Simulation summary

## NbWMo2 (F-43m)
r2SCAN results
bare conduction-electron plasma energy E_p: 7.37 eV
energy of the lowest plasmon mode: 11.54 eV
Q_LSP (−ε′/ε″) at 633 nm: 0.11
solar absorptance of an opaque sample: 33 %
visible light transmission (VLT) through a 10 nm film: 16 %
mean ε2 over 800–2500 nm (interband only, no Drude term): 38